Computed values

Zn3V2O8 (Cmce) by DFT (r2SCAN) → strongest infrared line wavenumber 805 cm-1, maximum IR mode intensity 2313 km/mol, total infrared absorption intensity 10831 km/mol, ω_LO,max 929 cm-1
Ba2La2Cu2Ti2O11 (P4/mmm) by r2SCAN and HSE06 → strongest infrared line wavenumber 22 cm-1, maximum IR mode intensity 4728 km/mol, total infrared absorption intensity 23983 km/mol, ω_LO,max 760 cm-1
Hf2Se3S (P-3m1) by r2SCAN+rVV10 and r2SCAN → strongest infrared line wavenumber 109 cm-1, maximum IR mode intensity 1971 km/mol, total infrared absorption intensity 2663 km/mol, ω_LO,max 297 cm-1
Na2Mn2O3 (P43212) by r2SCAN+U and HSE06 → strongest infrared line wavenumber 316 cm-1, maximum IR mode intensity 586 km/mol, total infrared absorption intensity 3134 km/mol, ω_LO,max 640 cm-1
Ca2SnS3 (P-3m1) by DFT (r2SCAN) → strongest infrared line wavenumber 219 cm-1, maximum IR mode intensity 1201 km/mol, total infrared absorption intensity 3520 km/mol, ω_LO,max 331 cm-1
BaTi₂P₄O₁₄ (C2/c, monoclinic) by r2SCAN+U and HSE06 → strongest infrared line wavenumber 1093 cm-1, maximum IR mode intensity 3382 km/mol, total infrared absorption intensity 19033 km/mol, ω_LO,max 1241 cm-1
VGaO₄ (C2/m, monoclinic) by DFT (r2SCAN) → strongest infrared line wavenumber 488 cm-1, maximum IR mode intensity 1828 km/mol, total infrared absorption intensity 8549 km/mol, ω_LO,max 1058 cm-1
CuSb₂F₁₂ (P-1, triclinic) by r2SCAN+rVV10 and HSE06 → strongest infrared line wavenumber 501 cm-1, maximum IR mode intensity 389 km/mol, total infrared absorption intensity 2956 km/mol, ω_LO,max 725 cm-1
Mn2(AsO4)(OH) (Pnnm) by r2SCAN+U and HSE06 → strongest infrared line wavenumber 778 cm-1, maximum IR mode intensity 762 km/mol, total infrared absorption intensity 4516 km/mol, ω_LO,max 3752 cm-1
afwillite (Ca₃Si₂O₆(OH)₂·2H₂O) by DFT (r2SCAN) → strongest infrared line wavenumber 2812 cm-1, maximum IR mode intensity 3463 km/mol, total infrared absorption intensity 24411 km/mol, ω_LO,max 3469 cm-1
MnCoNiF₆ (P4₂nm, tetragonal) by r2SCAN+U and HSE06 → strongest infrared line wavenumber 408 cm-1, maximum IR mode intensity 980 km/mol, total infrared absorption intensity 2064 km/mol, ω_LO,max 530 cm-1
MoBa₃O₆ (C2/m, monoclinic) by DFT (r2SCAN) → strongest infrared line wavenumber 480 cm-1, maximum IR mode intensity 1939 km/mol, total infrared absorption intensity 12706 km/mol, ω_LO,max 675 cm-1
AuLaBaTeSe₂ (Cmcm, orthorhombic) by r2SCAN+rVV10 and r2SCAN → strongest infrared line wavenumber 124 cm-1, maximum IR mode intensity 316 km/mol, total infrared absorption intensity 1141 km/mol, ω_LO,max 181 cm-1
IrSc₂BiO₈ (Cmmm, orthorhombic) by r2SCAN and HSE06 → strongest infrared line wavenumber 503 cm-1, maximum IR mode intensity 4658 km/mol, total infrared absorption intensity 14726 km/mol, ω_LO,max 768 cm-1
IrCeSr₂O₆ (P2₁/c, monoclinic) by PBEsol+U → strongest infrared line wavenumber 530 cm-1, maximum IR mode intensity 2020 km/mol, total infrared absorption intensity 10969 km/mol, ω_LO,max 638 cm-1
ZnP2O6 (Cc) by DFT (r2SCAN) → strongest infrared line wavenumber 901 cm-1, maximum IR mode intensity 997 km/mol, total infrared absorption intensity 6388 km/mol, ω_LO,max 1343 cm-1